Q: What does SOGGA give for a neutral Rh-on-Sn antisite defect (Rh_Sn) in Sc₅Rh₄Sn (space group P4/mmm) (40-atom cell, from the pure elements) (remark: doubtful: it includes the strain energy of another functional's geometry)?
A: The ΔEf is 0.4 eV.

Q: What does N12 give for ordered Co₃Al₁.₅Ga₂.₅ (space group Pm)?
A: The density of electronic states g(E) within roughly 0.4 eV on either side of the Fermi level is 0.708 states/eV per atom.

Task: estimate the r2SCAN result for a (110)-oriented surface of CuPtSb (space group F4̄3m) (6.4 Å film).
Answer: mean distance to the closest neighbouring atom 2.560 Å, extent of the slab's atomic coordinates along the surface normal 4.570 Å and shortest interatomic distance 2.519 Å

Q: What does LC-ωPBE give for vanadium incorporated on the Ca sublattice in titanite-type CaGe₂O₅ (space group C2/c) (1 in 4) (remark: doubtful)?
A: The calculated max. energy gap near EF is 7.770 eV.

Q: What does PBEsol give for a (110) film of Fe₂PtAu (about 8 Å thick)?
A: The density of electronic states g(E) within roughly 0.2 eV on either side of the Fermi level is 0.853 states/eV per atom, the spin polarisation in the vicinity of the Fermi level is -54.83 % and the largest on-site spin moment is 2.997 Bohr magnetons.

Q: What does SG4 give for a (101)-oriented surface of Sc₄ZrAg (space group P4/mmm) (9.3 Å film) (remark: doubtful: it includes the strain energy of another functional's geometry)?
A: The E_surf is 1.5 J m⁻².

Q: What does r2SCAN give for Mg incorporated on the Hg sublattice (Mg_Hg) in stannite Cu₂HgSnTe₄ (1 in 4)?
A: The substitution energy is -1.5 eV.

Task: estimate the r2SCAN+SOC result for SrZn₂InGa (space group I4mm) (remark: doubtful: it includes the strain energy of another functional's geometry).
Answer: formation enthalpy -0.4 eV per atom